PBE+D3(BJ) gives BiSbSeTe2 (P2/m) a unit-cell parameter a of 7.363 angstrom, a unit-cell parameter b of 4.242 angstrom, a c-axis length of 10.15 angstrom, a mass density of 7.177 g cm⁻³, a mean nearest-neighbour distance of 3.006 angstrom and a β angle of the conventional unit cell of 104.0 deg.
PBE gives the point defect Zn(In) (site 1 of 5) in AlIn5Sb6 (#1) (substituted fraction x = 1/10) a unit-cell parameter a of 4.588 angstrom, a unit-cell parameter b of 7.981 angstrom, a c-axis length of 12.21 angstrom, an average distance from the dopant site to its 4 nearest neighbors of 2.689 angstrom and a relative variation of the volume per atom of -2.459 %.
r²SCAN+D3(BJ)-ATM predicts that TiSi2-type titanium digermanide has a N(E) within ~0.4 eV of EF of 0.365 states/eV per atom.
LDA predicts that I substituting for Te (next to 3 Sb) in BiSbTe3 (C2/m) (1 in 18) has a computed electronic gap between occupied and empty levels of 0.000 eV.